Task: estimate the RPBE//rev-vdW-DF2 result for the surface step Co(CO)4(ads) → Co(CO)3(ads) + CO(ads) on Co/Si-terminated CoSi(100) with a preadsorbed N(CH3)2 coverage of 2.6 nm⁻² (A = 1.17 nm²) (remark: an adsorbed state may be short-lived; it may split as it lands; the barrier may be too high, as the path starts above the reactants' lowest state; the saddle is mainly another motion than the bond's breaking).
Answer: Ea from the adsorbed reactant 0.77 eV

Task: estimate the ωB97M-V/SMD//B3LYP-D4 result for the wet-etch scission of the Si-N bond in the silicon oxynitride cluster Si(OSiH3)2(NH2)-NHSiH3 by HF plus HCl (associative mechanism, 3 additional explicit waters, preformed etchant complex at 1 mol/L) (remark: this method missed its lab check; the change with temperature is unreliable; probably overstates the barrier, as another protonated group would leave first; another path, with a much lower barrier, may be taken instead; ωB97M-V's Si-N barriers are far below those from measured etch rates).
Answer: Gibbs free energy of activation ΔG‡ at 80 °C for the greatest climb from the reactants or any previously reached minimum 32.9 kJ/mol and common logarithm of the transition-state theory (TST) rate per bond per second with 1 molar pre-associated etchant at 80 °C 8.0

Q: What does PBEsol give for the N-terminated rock-salt TaN(111) / C54 TiSi2(001) junction (listed from the bottom up, matched at 7:3 surface cells, strained by up to 0.3%, each crystal's close-packed rows turned from the last one's by 18°, with a the shortest axis and c the longest) (remark: the same calculation in r2SCAN missed its lab check; an idealized interface; a layer is distorted or partly rebuilt; counted to the lower form of the bare face)?
A: The Wad (TiSi2 on TaN) is 1.83 J m⁻².

Q: What does harmonic transition-state theory on optB88-vdW//rev-vdW-DF2 give for the reaction SiI2OCH(CH3)2* → CH3CH(CH3)O* + SiI2* on Si/Ti-terminated C54-TiSi2(131) (axes a < b < c) (remark: the same calculation in rev-vdW-DF2 missed its lab check on barriers; further bonds break past the saddle)?
A: The log10 k_fwd (s⁻¹) at 200 °C is 7.7, the log10 k_fwd (s⁻¹) at 300 °C is 8.7, the log10 k_fwd (s⁻¹) at 400 °C is 9.3 and the log10 kb (s⁻¹ per site, unit coverages) at 300 °C is 6.7.

Q: What does ωB97M-V/SMD//B3LYP-D4 give for HO2⁻ cleavage of the Si–N bond in Si(NHSiH3)2(NH2)–NHSiH3 (Si3N4 cluster model) in aqueous solution, without O–O bond scission (3 added explicit waters, c(etchant) = 1 mol/L, along the associative path) (remark: this method missed its lab check; ωB97M-V's Si-N barriers are far below those from measured etch rates)?
A: The Gibbs free energy of activation ΔG‡ at 25 °C for the greatest climb from the reactants or any previously reached minimum is 53.3 kJ/mol, the log10 of the per-bond transition state theory rate in s⁻¹ at 25 °C in 1 M etchant is 3.4 and the log10 of the bimolecular Eyring rate constant per bond (L mol⁻¹ s⁻¹, 25 °C, dilute limit) is 3.4.

Q: What does r2SCAN give for an O atom (bonded to 2 In and 2 Ga; 3.41 Å from the defect) at an O vacancy holding one H (charge +1; as H on metal; the missing O was bonded to 2 In and 2 Ga; nearest metals In at 1.9 Å, Ga at 2.0 Å, In at 2.1 Å, Ga at 2.9 Å and Ga at 3.6 Å) in amorphous oxide of In and Ga in the atomic ratio 2:1 (remark: not checked against measurements; a learned potential made the glass; includes a lasting rearrangement of the glass; without the cell's charged background, about 0.2 eV higher per unit of positive charge; with the core hole its sign may differ)?
A: The initial-state O 1s core-level binding energy shift relative to the O average in the defect-free film is 0.33 eV and the change in the atom's initial-state O 1s binding energy on introducing the defect is 0.11 eV.

Q: What does ωB97X-D3(BJ) give for gaseous Mg(EtCp)F⁻ (doublet, anion of: (ethylcyclopentadienyl)fluoromagnesium)?
A: The Mg Hirshfeld charge is 0.09 e, the q_Hirshfeld(EtCp) is -0.62 e, the F Hirshfeld charge is -0.47 e, the unpaired spin population on magnesium from Hirshfeld analysis is 0.80, the spin population on the ethylcyclopentadienyl ligand (Hirshfeld) is 0.16 and the unpaired spin population on fluorine from Hirshfeld analysis is 0.04.

Task: estimate the LAK on r2SCAN geometries result for an O atom (bonded to 2 In and 2 Zn; 3.76 Å from the defect) at an O vacancy (charge +2; the missing O was bonded to 1 In, 1 Ga and 2 Zn; nearest metals Zn at 2.2 Å, Ga at 2.3 Å, Zn at 2.4 Å, In at 2.6 Å and Zn at 3.4 Å) in amorphous In-Ga-Zn-O (In:Ga:Zn = 2:1:3) (remark: such values missed their lab check; a learned potential made the glass).
Answer: ¹⁷O quadrupolar coupling constant C_Q -3.00 MHz

Task: estimate the r2SCAN+rVV10//rev-vdW-DF2 result for the dissociation step Al(CH3)3(ad) → Al(CH3)2(ad) + CH3(ad) on Al/Ir-terminated IrAl(110) precovered with 15.6 × 10¹⁴ Ir atoms/cm² (A = 1.02 nm²) (remark: the same calculation in rev-vdW-DF2 missed its lab check on clean surfaces' barriers; an adsorbed state may be short-lived; no saddle, as the path falls straight to the products; a reactant or product has no intact minimum).
Answer: height of the proposed path's energy maximum above the individually adsorbed products 0.15 eV

Task: estimate the HSE06-D3(BJ)//r2SCAN+rVV10 result for the reaction H(g) + F* → HF(g) (abstraction by a radical) at a surface Ge atom on F-terminated Ge(001)-(2×1) (surface supercell of 2.56 nm²) (remark: not checked against measurements).
Answer: reaction energy ΔE, separated reactants → separated products -1.43 eV

Task: estimate the r2SCAN result for O_N at a two-Si-backed N dangling-bond site near the Si2N2O/Si(001) interface (z = 0.4 Å into amorphous Si2N2O, with z = 0 at interface 1) (remark: one site in one model; one charge is only metastable; the same calculation in HSE06 missed its lab check).
Answer: Fermi energy relative to the Si VBM at which charge states +2 and 0 are equally stable -0.61 eV and Fermi energy relative to the Si VBM at which charge states +1 and 0 are equally stable -1.47 eV

Q: What does ωB97M-V/SMD//B3LYP-D4 give for the reaction in which H2O2 oxidizes the Si-Si bond of the silicon model cluster Si(OH)3-SiH2F in water (explicit solvation by 3 extra waters, 1 molar etchant, oxidation in more than one elementary step) (remark: this method missed its lab check)?
A: The reactant complex (RC) electronic energy relative to infinitely separated reactants is -53.3 kJ/mol, the relative electronic energy of TS1 (Si–O formation and H transfer, separated reactants set to zero) is -28.2 kJ/mol, the electronic energy of the intermediate before bond cleavage, relative to separated reactants is -28.5 kJ/mol, the electronic energy of the second transition state relative to the separated reactants (2 Si-O bonds form, Si-Si breaks, O-O breaks and H transfer) is 14.1 kJ/mol and the electronic energy of the product complex relative to the isolated reactants is -635.5 kJ/mol.

Task: estimate the binary-encounter-Bethe (BEB) theory on G0W0 levels//ωB97X-D3(BJ) result for gaseous GeH(NMe2)2 (name: bis(dimethylamido)hydridogermanium) (remark: this method missed its lab check).
Answer: maximum total electron-impact ionization cross section 21.8 Å²

Q: What does HSE06 give for Te(O) in baddeleyite-type hafnium oxide (charge +1, spin 1/2, on the O site with 3 Hf at a mean 2.08 Å, about C1 symmetry, nucleus: O with 4 Hf at 2.17 to 2.26 Å, 2.85 Å from the atom with the most spin) (remark: this charge is never the stable one)?
A: The spin-up minus spin-down p occupation in the atom's PAW sphere is 0.039 electrons.

Task: estimate the harmonic transition-state theory on RPBE//rev-vdW-DF2 result for the H-transfer step from adsorbed SiH2F2 to the Rh(211) surface, SiH2F2* → SiHF2* + H* (remark: it probably has a faster way to split; no saddle, as the path falls straight to the products; a reactant or product has no intact minimum; further bonds break past the saddle).
Answer: log10 kb (s⁻¹ per site, unit coverages) at 300 °C 13.1

Task: estimate the collision-limit rate theory on ωB97M-V//ωB97X-D3(BJ) result for the ligand redistribution Sc(C2H5)Br2(g) + Zn(C2H5)2(g) → Sc(C2H5)2Br(g) + Zn(C2H5)Br(g) (remark: not checked against measurements; no saddle was found, and the real rate may be far lower).
Answer: common logarithm of an upper bound on the high-pressure-limit reaction probability per collision at 100 °C -6.8, common logarithm of an upper bound on the high-pressure-limit reaction probability per collision at 200 °C -5.4, common logarithm of an upper bound on the high-pressure-limit reaction probability per collision at 300 °C -4.5 and common logarithm of an upper bound on the high-pressure-limit reaction probability per collision at 400 °C -3.9

Q: What does RPBE ΔSCF on r2SCAN+rVV10 geometries give for a Cl atom (in ClW; bonded to W) of reacted WCl5 (split into ClW (on Ta) and 4 × Cl (on Ta)) on clean Ta(110) (at a coverage of 0.81/nm²) (remark: its lab check passed, but had no case like this; other products may be lower)?
A: The Cl 2p3/2 BE (vs. EF, one-point calibration to experiment) is 198.29 eV.

Task: estimate the r2SCAN result for an excess chlorine atom in a-Ti35Al15N50 (mean value for the set of cells) (remark: not checked against measurements; the glass itself settled at a saddle, which makes this unsure; a cell of the glass isn't fully settled; the settled glass's own saddles weren't calculated, which makes the barrier unsure; one hop may have a higher saddle; an unconverged hop may be higher; leaves out a cell with no converged saddle; a learned potential made the glass).
Answer: zero-point correction to the activation energy of permeation from Cl2 gas 0.03 eV

Task: estimate the r2SCAN result for an O atom (bonded to 2 Ga and 1 Zn; 3.37 Å from the defect) at an O vacancy (charge +2; the missing O was bonded to 1 Ga and 2 Zn; nearest metals Zn at 2.2 Å, Ga at 2.7 Å, Zn at 2.8 Å, Zn at 3.0 Å and Ga at 3.5 Å) in amorphous InGaZnO4 (cooled at 3 K/ps) (remark: such values missed their lab check; a learned potential made the glass; includes a lasting rearrangement of the glass).
Answer: ¹⁷O quadrupolar coupling constant C_Q 3.73 MHz and EFG tensor asymmetry 0.38

Task: estimate the optB88-vdW//rev-vdW-DF2 result for cyclo[CH(SiCl3)CHCHCHCH]* → (Cp)* + SiCl3* over ZrSi2(021) with Si termination, indexed with c < a < b (remark: not checked against measurements).
Answer: surface reaction energy ΔE, each adsorbate in its own cell -0.44 eV

Task: estimate the r2SCAN with HSE06 band edges result for Rh(Si) in Si2CN4 (silicon carbodiimide nitride) (Aea2, no. 41) (atoms exchanged with reservoirs of the pure elements) (remark: not checked against measurements).
Answer: formation energy ΔEf with the Fermi level at the center of the bandgap 6.42 eV and equilibrium charge state for a mid-gap Fermi level -1 e

Q: What does harmonic transition-state theory on RPBE//rev-vdW-DF2 give for the H-transfer step from adsorbed CH3COH to the Pt(111) surface, CH3COH* → CH3CO* + H*?
A: The log10 k_fwd (s⁻¹) at 200 °C is 11.7, the log10 k_fwd (s⁻¹) at 300 °C is 11.9, the log10 k_fwd (s⁻¹) at 400 °C is 12.1 and the log10 kb (s⁻¹ per site, unit coverages) at 300 °C is 10.7.

Q: What does r2SCAN give for Ca on Ti's site in tetragonal PbTiO3 (P4mm)?
A: The Bader charge on Ca for defect charge state q = 0 is 1.57 e and the Bader charge on Ca for defect charge state q = -2 is 1.54 e.

Q: What does HSE06 give for Pt(Al) in 2H-aluminum nitride (charge -2, spin 1/2, about C1 symmetry, nucleus: N with 3 Al at 1.80 to 1.85 Å and 1 Pt at 2.18 Å, 2.18 Å from the atom with the most spin)?
A: The ¹⁴N Fermi contact hyperfine constant is 10.7 MHz, the ¹⁴N anisotropic hyperfine constant b (A∥ = a + 2b) is 4.91 MHz, the quadrupolar coupling constant CQ for nitrogen-14 is 1.73 MHz, the asymmetry parameter of the electric-field-gradient (EFG) tensor is 0.20, the spin density integrated over the atom's Voronoi cell is 0.097 electrons and the PAW-sphere s spin population of the atom is 0.005 electrons.

Task: estimate the PBEsol result for PtAl2 (platinum dialuminide) (Fm-3m, no. 225) (cubic fluorite, compressed along [100] with the remaining strain components free to relax) (remark: past the first instability in r2SCAN).
Answer: compressive Cauchy stress at a compressive strain of 12% 18.9 GPa, compressive Cauchy stress at a compressive strain of 14% 24.1 GPa, compressive Cauchy stress at a compressive strain of 16% 29.9 GPa, compressive Cauchy stress at a compressive strain of 18% 36.0 GPa, compressive Cauchy stress at a compressive strain of 20% 43.2 GPa and compressive Cauchy stress at a compressive strain of 22% 52.1 GPa

Q: What does r2SCAN+rVV10 give for an adsorbed Mn monomer on ML 1T-SnS2 (remark: this method missed its lab check on barriers; may depend on the cell and k-mesh)?
A: The Ea for hopping along the fast-diffusion direction is 1.114 eV.

Task: estimate the binary-encounter-Bethe (BEB) theory on G0W0 levels//ωB97X-D3(BJ) result for gaseous CrO2F (name: fluorodioxochromium) (remark: not checked against measurements).
Answer: total ionization cross section at an incident electron energy of 12 eV 0.0106 Å², total ionization cross section at an incident electron energy of 15 eV 0.288 Å², total ionization cross section at an incident electron energy of 20 eV 1.61 Å², total ionization cross section at an incident electron energy of 30 eV 3.76 Å², total ionization cross section at an incident electron energy of 50 eV 6.01 Å² and total ionization cross section at an incident electron energy of 70 eV 6.92 Å²

Q: What does CCSD(T) with measured sublimation enthalpies and rev-vdW-DF2's formation energy of the solid give for the net deposition reaction MoO2Cl2 (g) + 10 SiHCl3 (g) -> MoSi2 (s) + 8 SiCl4 (g) + 3 H2 (g) + 2 H2O (g)?
A: The change in enthalpy on reaction, ΔH, at 298 K is -3.86 eV.

Q: What does ωB97X-D3(BJ) give for the reactant complex of the gas-phase ligand exchange Cu(dmap)2 + SiH3N(CH3)2 → Cu(N(CH3)2)(dmap) + SiH3OCH(CH2N(CH3)2)(CH3) (doublet; dmap: 1-dimethylamino-2-propoxide)?
A: The entropy minus the summed entropies of the isolated reactants, all at 1 bar and 298 K is -200.6 J/(mol K), the Σq_Hirshfeld (atoms of reactant 1) is 0.02 e and the Nα − Nβ on the first reactant fragment is 0.97.

Task: estimate the TASK result for interstitial carbon close to the interface of SiO2 with the (11-20) face of 4H-SiC (a-SiO2, distance to interface 2 = 2.5 Å, q = +2: bonds to 2 O + 1 Si, q = -2: bonds to 2 O + 1 Si) (remark: one site in one model; includes a wider rearrangement of the stack; its rebonding leaves an atom further out short of a bond; the same calculation in HSE06 missed its lab check).
Answer: effective correlation energy U for defect charge q = -1 0.32 eV

Q: What does r2SCAN+rVV10 give for a single Nb adatom at a close-packed step of Au(100) (remark: this method missed its lab check on metal adatoms; a lower site may have been missed; one such structure, met by chance)?
A: The adsorption energy vs. the gas-phase atom in the incorporated or restructured geometry is -6.558 eV.

Task: estimate the optB88-vdW//rev-vdW-DF2 result for the reaction Ru(tmm)(CO)3(g) + 13/3 O2(g) → Ru(s) + 4 CO2(g) + 3 CO(g) + 7/3 H2(g) + 2/3 H2O(g) (tmm: trimethylenemethane) (remark: this method missed its lab check, putting depositions too far uphill).
Answer: electronic energy change of the reaction, ΔE -15.23 eV, ΔrG at 200 °C, pi = 1 bar for every gas -18.53 eV, ΔrG at 300 °C, pi = 1 bar for every gas -19.13 eV and ΔrG at 400 °C, pi = 1 bar for every gas -19.73 eV